When Mg on Li's site in ferroelectric LiNbO3 (R3c) is calculated with HSE (remark: a further charge may be stable; this method missed its lab check), the highest stable charge state is 1 e and the lowest stable charge state q is 0.00 e.

We ran DD-RSH-CAM on boron replacing hafnium in 1T-HfS2 (P-3m1) (remark: this method missed its lab check) and found that its highest stable charge state is 1 e and its lowest stable charge state q is -1 e.

When Sr on Ga's site in zinc-blende GaAs (F-43m) is calculated with HSE (remark: a further charge may be stable; not checked against measurements), the highest stable charge state is 0.00 e and the lowest stable charge state q is -1 e.

We ran HSE on ruthenium replacing gallium in CuAu-ordered Ga0.5Al0.5As (alloy with ordered site occupancies) and found that its highest stable charge state is 1 e.

When a tantalum interstitial in B4C (Cm) is calculated with r2SCAN with HSE06 band edges (remark: a lower state may be missing; a further charge may be stable), the highest stable charge state is 3 e and the lowest stable charge state q is -3 e.

We ran HSE on Pb on Mg's site in MgO (Fm-3m) (remark: a further charge may be stable) and found that its highest stable charge state is 2 e and its lowest stable charge state q is 0.00 e.

When a tungsten interstitial in zinc-blende CdS is calculated with DD-RSH-CAM (remark: a lower state may be missing; a further charge may be stable; this method missed its lab check), the highest stable charge state is 4 e and the lowest stable charge state q is 0.00 e.

We ran DD-RSH-CAM on erbium replacing tin in α-SnO (P4/nmm) (remark: a further charge may be stable; this method missed its lab check) and found that its highest stable charge state is 1 e and its lowest stable charge state q is 0.00 e.

When an argon interstitial in ZrSiO4 (I41/amd) is calculated with r2SCAN with HSE06 band edges (remark: the carriers may be the host's own; a lower state may be missing; the guest may have taken a host atom's site; a further charge may be stable), the highest stable charge state is 2 e.

When a palladium interstitial in t-ZrO2 is calculated with DD-RSH-CAM (remark: a further charge may be stable; a lower state may be missing; this method missed its lab check), the highest stable charge state is 4 e and the lowest stable charge state q is 0.00 e.

We ran DD-RSH-CAM on phosphorus replacing oxygen in tetragonal BaTiO3 (Wyckoff 1b site, 2-fold coordinated by Ti, mean neighbour distance 2.05 Å) (remark: the perfect host is probably unstable at 0 K; a further charge may be stable; this method missed its lab check) and found that its highest stable charge state is 5 e and its lowest stable charge state q is -1 e.

When a nickel interstitial in hexagonal La2O3 (P-3m1) is calculated with DD-RSH-CAM (remark: a lower state may be missing; a further charge may be stable; this method missed its lab check), the highest stable charge state is 4 e.